enargite-type copper thiophosphate by DFT (r2SCAN) -> formation enthalpy -0.38 eV per atom
Ca2Ga2S5 (#164) by r²SCAN+rVV10 -> formation enthalpy -1.49 eV per atom
Ba3Fe3Ge2NbO14 (#150) by r²SCAN+U -> formation enthalpy -2.46 eV per atom
Zr9TiIn2 (P4/mmm) by DFT (r2SCAN) -> formation enthalpy -0.17 eV per atom
Y16Hf15GeO56 (#166) by DFT (r2SCAN) -> formation enthalpy -3.77 eV per atom
CaZr(AsO4)2 (#119) by B3LYP -> formation enthalpy -2.32 eV per atom
NiHf2N2 (#164) by DFT (r2SCAN) -> formation enthalpy -1.03 eV per atom
Cs15SrTa8I48 (#5) by r²SCAN+rVV10 -> formation enthalpy -1.14 eV per atom
USe2Cl2 (#12) by r²SCAN+rVV10 -> formation enthalpy -1.60 eV per atom
ZnBe2S3 (Cc) by DFT (r2SCAN) -> formation enthalpy -1.12 eV per atom
ZrNb2Tc (#71) by DFT (r2SCAN) -> formation enthalpy -0.24 eV per atom
Mn2Fe3Ga3 (#12) by DFT (r2SCAN) -> formation enthalpy -0.03 eV per atom
TaNi5Cu2 (#139) by DFT (r2SCAN) -> formation enthalpy -0.15 eV per atom
ScTeSe2 (Cmcm) by r²SCAN+D4 -> formation enthalpy -0.94 eV per atom
Hf2Ni2Hg (#65) by DFT (r2SCAN) -> formation enthalpy -0.42 eV per atom
Zn16MnHf15O48 (R3) by DFT (r2SCAN) -> formation enthalpy -2.80 eV per atom